First-principles data

At the r2SCAN meta-GGA level, the (11-20) facet of rhombohedral rubidium hexafluororuthenate(V) (RbRuF6) in R-3m, no. 166 (3.9 Å thick film) shows an electron affinity χ of 6.16 eV.
According to MACE-MPA-0 (machine-learned potential), Ta replacing Hf (Ta_{Hf}) in hexagonal La3HfBi5 in P63/mcm, no. 193 (1 of 4 replaced) has a substitutional energy of 1.31 eV.
According to BEEF-vdW, a neutral vacant La site (Va_{La}) (next to 10 Pt and 8 Zn) in orthorhombic La2Pt5Zn5 in Pmmm, no. 47 (supercell of 24 atoms) has an electronic density of states near the Fermi level (within about 0.4 eV) of 0.423 states/eV per atom.
According to DD-RSH-CAM, Si replacing O (Si_{O}) in ilmenite-type cadmium metastannate (1 of 24 replaced) has a computed widest band gap in the vicinity of the Fermi level of 2.063 eV and a computed E_gap (HOMO-LUMO) of 1.714 eV. In experiments on undoped CdSnO3 (ilmenite, R-3), the band gap is 3.07 eV.
At the r2SCAN meta-GGA level, a neutral Sn-on-Pb antisite (site 1 of 4) in Pb5Sn3S8 in Pmm2 (32-atom cell) shows a mean outward NN displacement Δr around the defect of -0.035 Å.
At the vdW-DF2 level, Si2PN in P2/m shows a ΔE_mix vs. Pnnm SiN and Pnnm SiP of 254.5 meV/atom.
At the HISS level, the (010) surface of YbBr2 in Pbca (13.5 Å film) shows an ionisation energy of 7.03 eV.
According to DFT (PBEsol), C replacing N (C_{N}) (next to 3 Mo and 3 V) in hexagonal TiVMo2N4 in P-6m2, no. 187 (1 of 16 replaced) has a substitutional energy of 1.56 eV.